{"formula": "orthorhombic ordered In0.5Ga0.5N", "sg": "Pmc21, No. 26", "xc": "HSE06 with spin–orbit coupling", "undoped conductivity over relaxation time (a, 900 K) [×10¹⁸ per Ω m s]": 0.00031, "undoped conductivity over relaxation time (b, 900 K) [×10¹⁸ per Ω m s]": 0.00028, "undoped conductivity over relaxation time (c, 900 K) [×10¹⁸ per Ω m s]": 0.00030}
{"formula": "tetragonal CoLaSi", "sg": "P4/nmm, No. 129", "xc": "r²SCAN+rVV10", "remark": "without LO-TO splitting", "top optical phonon [cm-1]": 354}
{"formula": "triclinic VNbF6", "sg": "P-1, No. 2", "xc": "r²SCAN+U and HSE06", "highest polar longitudinal frequency [cm-1]": 652}
{"formula": "rhombohedral silver orthotellurate", "sg": "R-3, No. 148", "case": "mobile electrons", "xc": "r²SCAN with spin–orbit coupling", "remark": "The undoped crystal's own electrons and holes change the coefficient by 10 μV/K or more up to 10¹⁹ per cm³ at 600 K and up to 10¹⁹ at 900 K, and the second set's often at heavier doping and lower temperature too. Those values hang on the gap, and on giving electrons and holes the same relaxation time. r2SCAN usually makes a gap too narrow. HSE06 gives these bands a gap of 1.20 eV", "Seebeck coefficient at 600 K (doping 1e+18 per cm³) [μV/K]": -222, "Seebeck coefficient at 600 K (doping 1e+19 per cm³) [μV/K]": -285, "Seebeck coefficient at 600 K (doping 1e+20 per cm³) [μV/K]": -140}
{"formula": "cryolite-type sodium hexafluorogallate", "xc": "r²SCAN", "mean on site force constant (Na) [N/m]": 59, "mean on site force constant (Ga) [N/m]": 391, "mean on site force constant (F) [N/m]": 116}
{"formula": "tetragonal In2CdGeAs4", "sg": "I-42m, No. 121", "case": "at a temperature of 300 K", "xc": "r²SCAN+rVV10", "frequency below which heat is carried in 100 nm grains (50%) [cm-1]": 47, "frequency below which heat is carried in 100 nm grains (90%) [cm-1]": 113}
{"formula": "MgCoCr4O8", "sg": "F-43m", "xc": "r²SCAN+U and HSE06", "largest shear thickness coupling k2 [%]": 0.2, "largest clamped film e31f [C/m²]": 0.14, "largest harvesting figure [GPa]": 0.24}
{"formula": "orthorhombic Mg2PN3", "sg": "Cmc21, No. 36", "case": "at a temperature of 600 K", "xc": "r²SCAN", "lattice thermal conductivity [W/(m K)]": 12, "isotopically pure lattice thermal conductivity [W/(m K)]": 12, "lattice thermal conductivity in 100 nm grains [W/(m K)]": 8.4, "lattice thermal diffusivity [mm²/s]": 3.7, "isochoric heat capacity [MJ/(m³ K)]": 3.33, "heat capacity weighted anharmonic linewidth percent of frequency": 2.1}
{"formula": "Tb2S3", "sg": "Pnma", "xc": "r²SCAN", "rms displacement along one axis at 298 K (Tb) [Å]": 0.080, "rms displacement along one axis at 298 K (S) [Å]": 0.083}
{"formula": "rhombohedral BaMg2P2O8", "sg": "R-3, No. 148", "case": "at a temperature of 300 K", "xc": "r²SCAN", "lattice thermal conductivity within one 100 nm grain (a) [W/(m K)]": 4.9, "lattice thermal conductivity within one 100 nm grain (b) [W/(m K)]": 4.9, "lattice thermal conductivity within one 100 nm grain (c) [W/(m K)]": 1.5}
{"formula": "monoclinic WNa2Te4O12", "sg": "C2/c, No. 15", "case": "at a temperature of 300 K", "xc": "r²SCAN", "lattice thermal conductivity (a) [W/(m K)]": 1.4, "lattice thermal conductivity (b) [W/(m K)]": 1.0, "lattice thermal conductivity (c) [W/(m K)]": 1.2}
{"formula": "tetragonal ZnMg14CuO16", "sg": "P4/mmm, No. 123", "xc": "r²SCAN and HSE06", "strongest infrared line [cm-1]": 396, "strongest infrared line's intensity [km/mol]": 9238, "total infrared intensity [km/mol]": 19233, "highest polar longitudinal frequency [cm-1]": 704}
{"formula": "MgCdTe2", "sg": "Amm2", "xc": "r²SCAN+rVV10 and r²SCAN", "elastic constant (C44) [GPa]": 12.1, "elastic constant (C55) [GPa]": 12.3, "elastic constant (C66) [GPa]": 7.3}
{"formula": "tetragonal Ti3Si2", "sg": "P4/mbm, No. 127", "xc": "r²SCAN", "plasma energy (a) [eV]": 3.0, "plasma energy (c) [eV]": 4.3}
{"formula": "monoclinic magnesium dititanate", "sg": "C2/c, No. 15", "xc": "r²SCAN", "rms displacement at 298 K (O, a) [Å]": 0.075, "rms displacement at 298 K (O, b) [Å]": 0.069, "rms displacement at 298 K (O, c) [Å]": 0.073}
{"formula": "DyFeO3", "sg": "Pnma", "xc": "r²SCAN+U", "mean phonon frequency (Dy) [cm-1]": 131, "mean phonon frequency (Fe) [cm-1]": 261, "mean phonon frequency (O) [cm-1]": 419}